At the optB88-vdW//rev-vdW-DF2 level, the reaction Mo((CH3)3CN)2(NH)* → Mo((CH3)3CN)2N* + H* on Mo/N-terminated β-Mo2N(001) (remark: the same calculation in rev-vdW-DF2 missed its lab check; the program warned about an electronic state) shows an intrinsic activation energy of the surface step, from the adsorbed reactant of 1.21 eV. According to rev-vdW-DF2, the reaction Ti(CH3CH(CH3)O)4* → Ti(CH3CH(CH3)O)3(CH3C(CH3)O)* + H* on Al-terminated γ-TiAl(110) (remark: this method missed its lab check) has an intrinsic activation energy of the surface step, from the adsorbed reactant of 1.63 eV and a saddle-point energy with respect to the gaseous reactant of -1.66 eV. At the rev-vdW-DF2 level, CH2CH(ads) → CH2(ads) + CH(ads) on Mo5Si3(110) with Si termination (remark: this method missed its lab check) shows an intrinsic activation energy of the surface step, from the adsorbed reactant of 0.98 eV. At the optB88-vdW//rev-vdW-DF2 level, the reaction MoO2Br2* → MoO2Br* + Br* on Mo(110) precovered with 7.1 CH3 per nm² (1.12 nm² cell) (remark: the same calculation in rev-vdW-DF2 missed its lab check on clean surfaces' barriers; only an estimate, as no saddle converged) shows an intrinsic activation energy of the surface step, from the adsorbed reactant of 0.53 eV, a saddle-point energy with respect to the gaseous reactant of -2.52 eV and a TS energy shift, covered minus clean surface, gas-referenced of 2.60 eV. At the RPBE//rev-vdW-DF2 level, SiClF(a) → SiF(a) + Cl(a) on the Si-terminated (111) face of TiSi2, Strukturbericht C54 (remark: the saddle has no imaginary mode on a rigid slab; the surface itself rearranges) shows an intrinsic activation energy of the surface step, from the adsorbed reactant of 0.75 eV. At the r2SCAN+rVV10//rev-vdW-DF2 level, the Al-terminated Al3Ti(110) surface reaction Cp → cyclo[CCHCHCHCH] + H (all species adsorbed) (remark: the same calculation in rev-vdW-DF2 missed its lab check) shows an intrinsic activation energy of the surface step, from the adsorbed reactant of 1.00 eV. At the r2SCAN+rVV10//rev-vdW-DF2 level, the reaction cyclo[C(CH2CH3)(SiI)CHCHCHCH]* → (EtCp)* + SiI* on Si-terminated NiSi2(111) (remark: the same calculation in rev-vdW-DF2 missed its lab check) shows an intrinsic activation energy of the surface step, from the adsorbed reactant of 0.83 eV. According to r2SCAN+rVV10//rev-vdW-DF2, the reaction Ir(EtCp)(cod)* → Ir(cod)* + (EtCp)* on Si-terminated IrSi(011) (axes b < a < c) (cod: 1,5-cyclooctadiene) (remark: the same calculation in rev-vdW-DF2 missed its lab check; the barrier may be far too high, as the path may not begin at the reactant's lowest pose; DFT didn't follow the whole path) has an intrinsic activation energy of the surface step, from the adsorbed reactant of 1.11 eV and a saddle-point energy with respect to the gaseous reactant of -0.54 eV.